DFT results

formula; symmetry; case; method; electron affinity [eV]; expt.
hafnium dioxide (HfO2); P42/nmc; (100) facet, 3.5 Å film; HSE06@PBE; 1.52; HfO2 (phase not stated): electron affinity = 2.5 eV
WMoSe4; Pmmn; sheet, 1 layer; BLYP; 3.44; -